Q: What does HISS give for the (11-20) surface of BaVAsO6 in P312 (7.5 Å film)?
A: The EA is 4.79 eV.

Q: What does DFT (r2SCAN) give for a neutral Zr vacancy in Zr6BI12 in R-3 (38-atom cell, from the pure elements)?
A: The E_f is 2.91 eV.

Q: What does DFT-PBEsol give for the (100) surface of LaCu2InGe in P4/nmm (8.5 Å film)?
A: The electronic density of states near the Fermi level (within about 0.2 eV) is 0.701 states/eV per atom.

Task: estimate the DFT-PBEsol result for a (11-20) slab of BaAuGa₂ in R-3m (6.6 Å thick).
Answer: electronic density of states near the Fermi level (within about 0.2 eV) 0.544 states/eV per atom

Task: estimate the DFT (LDA) result for the (010) surface of Y3Ni2Si2 in Immm (10.1 Å film).
Answer: workfunction 3.82 eV

Task: estimate the hybrid DFT (HSE06) result for KMgSbBr₄Cl₂ in C2.
Answer: bulk modulus B 14 GPa

Q: What does DFT-PBEsol give for a (110)-oriented film of HfAu₂Zn (t ≈ 9 Å, outermost Hf atoms replaced with Zr)?
A: The calculated electronic band gap is 0.00 eV.

Task: estimate the hybrid DFT (HSE06) result for FeIr5In4 in P4/mmm (remark: doubtful: it includes the strain energy of another functional's geometry).
Answer: formation energy per atom -0.24 eV/atom

Task: estimate the HISS result for Mg-site Ag in MgAu₂F₈ in P2₁/c (1/4 substitution) (remark: doubtful).
Answer: calculated largest gap near EF 3.559 eV

Q: What does DFT (r2SCAN) give for Hf-site Cu in Hf₂Si in I4/mcm (6.25% Cu-doped)?
A: The lattice parameter a is 6.514 Å, the lattice constant c is 5.173 Å, the doped-site bond distance d_avg, averaged over the 15 nearest neighbours is 3.149 Å and the relative change in volume per atom is -1.304 %.

Task: estimate the DFT (r2SCAN) result for a (111) slab of L12 Ni₃Sn in Pm-3m (6.4 Å thick).
Answer: mean nearest-neighbour (NN) spacing 2.533 Å, vertical distance between the film's topmost and bottommost nuclei 4.621 Å and shortest interatomic distance 2.509 Å

Task: estimate the DFT-PBEsol result for O-site F in YAsO in Cm (1/10 substitution) (remark: doubtful).
Answer: electronic density of states near the Fermi level (within about 0.4 eV) 0.148 states/eV per atom